Simulation summary

Task: estimate the DFT-PBE result for the AsGa3PSb (11-20) surface (space group No. 156) (film thickness 8.1 Å) (remark: doubtful: it includes the strain energy of another functional's geometry).
Answer: surface energy 0.48 J/m²